formula	symmetry	case	functional	remark	result
TiSi2 (titanium disilicide)	Fddd	self-supporting film (orientation (111), thickness 0.87 nm), shortest axis a, longest axis c, slab of 14 atomic planes terminated by Si on both sides, cut 0.28 Å above the next Si plane, top face carrying an ordered N layer at 4.4 atoms nm⁻², at 300 K with current in the [1-10] direction	RPBE on rescaled r2SCAN geometries	not checked against measurements	width-normalized ballistic conductance at ΔE_F = -0.2 eV 4.80 G₀/nm; width-normalized ballistic conductance at ΔE_F = -0.1 eV 4.59 G₀/nm; width-normalized ballistic conductance at ΔE_F = +0.1 eV 4.45 G₀/nm; width-normalized ballistic conductance at ΔE_F = +0.2 eV 3.99 G₀/nm
surface reaction cyclo[CH2CH2CH2CH2CH2CH2](ads) → cyclo[CH2CH2CH2CH2CH2CH](ads) + H(ads) on Rh(100)	-	-	harmonic transition-state theory on r2SCAN+rVV10//rev-vdW-DF2	the same calculation in rev-vdW-DF2 missed its lab check on barriers	log10(k_f/s⁻¹) at 200 °C 9.3; log10(k_f/s⁻¹) at 300 °C 9.9; log10(k_f/s⁻¹) at 400 °C 10.3; 300 °C reverse rate constant per site at unit coverages, log10(k/s⁻¹) 7.3; log10 of the reactive sticking probability at 300 °C 0.0
SiO2/GaN (polar faces)	-	N atom (bonded to 1 Si at 1.77 Å and 3 Ga at 1.98 to 2.04 Å; bonded to the added Si; 1.4 Å into the GaN from the interface at the Ga face (0001) of GaN) at a Ga dangling bond (backed by three N) with Si in place of the Ga (charge +1; spin moment 1 μB; 0.8 Å into the GaN from the interface at the Ga face (0001) of GaN) in a stack	HSE06 ΔSCF	atoms' shifts narrowly missed their lab check; one small model of the interface; the mean of any spin-split line	N 1s core-level shift (CLS) referenced to the same atom in the defect-free cell 1.04 eV
beta-gallium oxide	-	cadmium at the gallium position, most favourable atomic arrangement for each defect charge	r²SCAN	not checked against measurements	charge-state transition level (0/+1) referenced to the VBM 0.05 eV; pressure coefficient of the (+1/0) transition level relative to the valence band maximum 10 meV/GPa; ∂(E_CBM − ε(+1/0))/∂P 35 meV/GPa
α-cristobalite SiO2(101) with 4.9 single silanols per nm²	-	surface O atom (bonded to Si, and to Ni of the adsorbate; 0.2 Å below the adsorbate-free surface's top heavy atom) beside the adsorbed product of the step O-Ni(acac)* + N2H4 → O-Ni(NHNH2)* + Hacac (earlier: Ni(acac)2 binds at O-H and loses acac as Hacac), coverage 0.61 per nm²	HSE06 ΔSCF on r2SCAN+rVV10 geometries	its lab check passed, but had no case like this; the product may have lower forms	E_B(O 1s) (adsorbate-free surface E_vac = 0, calibrated to one experimental line) 535.67 eV; O 1s CLS relative to the substrate component -2.28 eV
defect complex V_O + 2 H near the heterointerface of an amorphous SiO2 film on amorphous InGaZnO4	-	2.2 Å into the a-InGaZnO4 from interface 2	HSE	one site in one model; the passivant doesn't stay bonded at the defect	total spin magnetisation in charge state +2 0.00 μ_B
β-silicon nitride	P63/m	pair made of a nitrogen monovacancy and titanium at the silicon position, most favourable atomic arrangement for each defect charge	DD-r2SCAN	the supercell may bias an open shell's anisotropy; not checked against measurements	strain derivative of the formation energy in charge state 0 under tensile biaxial strain in the (001) plane 4 meV/%; dE_f/dε for uniaxial stress ∥ [100] (ε > 0 in tension, q = 0, min. over orientations) -30 meV/%; highest slope of formation energy vs. tensile strain among defect orientations, uniaxial stress along [100], charge 0 24 meV/%
Ge (Fd-3m) with V on 3.12% of the Ge sites (1.4×10²¹ cm⁻³)	-	periodic array of neutral dopants, at the undoped r2SCAN lattice, no spin-orbit coupling, conduction band edge taken at L	HSE06 on r2SCAN geometries	this method missed its lab check; the band edge that is followed isn't the host's outermost in this method	calculated Δ(E_C − E_V) of the pristine host with the same density p of jellium-compensated holes -0.017 eV
reaction of adsorbed ZrCl4 with adsorbed AlH2 to adsorbed AlH2Cl and adsorbed ZrCl3 on Al-terminated D0₂₃-ZrAl3(110)	-	-	rev-vdW-DF2	this method missed its lab check	E_act vs. separately adsorbed reactants 0.49 eV
rearranged form of bare monoclinic HfO2(001), then modified (O replaced by 2 Br: 0.9 per nm²)	-	recoil ejection of Hf from the surface, kick along the outward normal to the Hf atom, which has 5 Hf-O and 1 Hf-Br bonds to the surface and lies 1.92 Å below the highest atom, 1.06 nm² cell at 0 K, one trajectory after a recoil of 14.96 eV, the departing fragment being the kicked atoms with any ligands that hung on them, less any that have broken away	r2SCAN molecular dynamics	may be off, as the trajectory didn't conserve energy well	force pulling the departing fragment back at t = 14.42 fs 4.87 eV/Å; force pulling the departing fragment back at t = 26.81 fs 4.14 eV/Å; force pulling the departing fragment back at t = 43.08 fs 2.43 eV/Å; force pulling the departing fragment back at t = 60.53 fs 3.46 eV/Å; force pulling the departing fragment back at t = 78.53 fs 7.06 eV/Å; force pulling the departing fragment back at t = 101.16 fs 3.95 eV/Å
dissociation of adsorbed CO2 into adsorbed CO and adsorbed O on the Al-terminated (100) surface of RuAl precovered with 11.2 CO per nm²	-	surface cell area 1.07 nm²	r2SCAN+rVV10//rev-vdW-DF2	the same calculation in rev-vdW-DF2 missed its lab check on clean surfaces' barriers; the layer rearranges into a higher form than its reference, and a lower one may exist; it binds differently on the clean surface; the top lies below the separated reactants or products	coverage-induced shift of the transition-state energy from its clean-surface value, both relative to the gas phase 1.15 eV
otherwise H-terminated Si(110)	-	gain peak (mostly the symmetric C-H stretch of CH3 bonded to Si) in the infrared difference spectrum (after less before, reacting groups only, field normal to the surface, 20 cm-1 line width) of the step SiH3CH3(g) → SiH2CH3* + H* (at two bonded surface atoms (bare Si and bare Si)), cell area 1.3 nm²	r2SCAN+rVV10	not checked against measurements; the product may have lower forms	infrared intensity per cell of a single line as high as the gain peak 1.9 km/mol
bare W(110)	-	reacted BuPO3H2 (split into C4H10O2P (on W) and OH (on W)), coverage 0.67 per nm²	r2SCAN on r2SCAN+rVV10 geometries	other products may be lower	WF after adsorption 4.05 eV
a-InGaZnO4 cooled at a rate of 270 × 10¹² K/s	-	O atom (neighbours Ga at 1.89 Å (which has 3 O), In at 2.06 Å (4 O), In at 2.21 Å (6 O); 2.41 Å from the defect) at an O vacancy holding one H (charge 0; as H on metal; the missing O was bonded to 2 In and 1 Ga; nearest metals Ga at 1.9 Å, In at 2.3 Å, Zn at 2.7 Å, In at 2.7 Å and In at 3.6 Å)	LAK on r2SCAN geometries	not checked against measurements; a learned potential made the glass; it may ionize in a larger cell; this form is never the stable one in HSE06	¹⁷O isotropic hyperfine coupling constant -79.0 MHz; ¹⁷O hyperfine principal value (smallest in magnitude) -67.0 MHz; intermediate-magnitude principal component of the oxygen-17 hyperfine interaction -68.0 MHz; ¹⁷O HFC tensor principal value of greatest magnitude -101 MHz
amorphous In-Ga oxide (In:Ga = 2:1)	-	O atom (bonded to 2 In and 1 Ga; 3.21 Å from the defect) at an O vacancy (charge +2; the missing O was bonded to 1 In and 2 Ga; nearest metals Ga at 2.1 Å, In at 2.2 Å, Ga at 2.6 Å, Ga at 2.8 Å and In at 3.6 Å)	HSE06 on r2SCAN geometries	such values missed their lab check; a learned potential made the glass; includes a lasting rearrangement of the glass; the sign means little, as η is near 1	¹⁷O quadrupole coupling C_Q (eQV_zz/h) -5.20 MHz
parallel bilayer of boron phosphide sliding from Ab Bc to Ab Ca stacking	-	stacking sequence read from the bottom up, capital letters denote anions	r2SCAN+rVV10	-	lattice constant (fixed at the monolayer value) 3.199 Å